At the r2SCAN level, CaScCo4Si4 (P4/mmm) shows a ρ of 5.12 g/cm^3, a formation energy with respect to competing phases of 7 meV per atom, an atomization energy per atom of 5.00 eV/atom and a N(EF) of 0.42 per eV per atom. At the r2SCAN level, CsB(OH)4·2H2O (P21212) (no spin) shows a ρ of 2.64 g/cm^3 and an atomization energy per atom of 4.09 eV/atom. Experiment gives CsB(OH)4(H2O)2 (α, I-4) a density of 2.51 g/cm³. At the r2SCAN level, Mo2CoB2 (Immm) shows a ρ of 8.93 g/cm^3, a formation energy with respect to competing phases of -8 meV per atom, an atomization energy per atom of 6.13 eV/atom and a N(EF) of 0.52 per eV per atom. According to PBEsol, SrCa2Pd (Cmcm) has a ρ of 3.53 g/cm^3 and a N(EF) of 0.46 per eV per atom. According to r2SCAN, Zn2GaSbN4 (Pc) has a ρ of 6.31 g/cm^3 and an atomization energy per atom of 3.60 eV/atom. At the r2SCAN level, RePdAl2 (Fm-3m) shows a ρ of 10.32 g/cm^3, a formation energy with respect to competing phases of 176 meV per atom, an atomization energy per atom of 5.17 eV/atom and a N(EF) of 0.30 per eV per atom. According to r2SCAN, Rb2PtP2 (Cmcm) has a ρ of 4.90 g/cm^3, a formation energy with respect to competing phases of -9 meV per atom and an atomization energy per atom of 3.44 eV/atom. According to r2SCAN, TaH2 (Fm-3m) has a ρ of 13.24 g/cm^3, a formation energy with respect to competing phases of 45 meV per atom, an atomization energy per atom of 4.32 eV/atom and a N(EF) of 0.34 per eV per atom. At the r2SCAN level, Li4Pt4BeB (P4/m) shows a ρ of 10.01 g/cm^3, a formation energy with respect to competing phases of 17 meV per atom, an atomization energy per atom of 4.54 eV/atom and a N(EF) of 0.10 per eV per atom. At the r2SCAN level, Fe3Rh (Fm-3m) shows a ρ of 8.92 g/cm^3, a formation energy with respect to competing phases of 23 meV per atom, an atomization energy per atom of 5.00 eV/atom and a N(EF) of 0.28 per eV per atom. According to r2SCAN, Ra2LaTaO6 (C2/m) has a ρ of 8.60 g/cm^3, a formation energy with respect to competing phases of -46 meV per atom and an atomization energy per atom of 6.51 eV/atom. At the r²SCAN+rVV10 level, ThGeS (I4/mmm) shows a ρ of 8.37 g/cm^3, a formation energy with respect to competing phases of -103 meV per atom, an atomization energy per atom of 6.11 eV/atom and a N(EF) of 0.22 per eV per atom. As measured, ThGeS (tetragonal, P4/nmm) has a density of 8.4 g/cm³ (powder, X-ray density).